DFT results

1. nickel(II) aluminate (space group #227), point defect Mg<sub>Ni</sub>, 1/4 substitution: PBEsol+DMFT largest paramagnetic-state d-shell local moment at long times 1.934 μ_B, max. instantaneous d moment 1.954 μ_B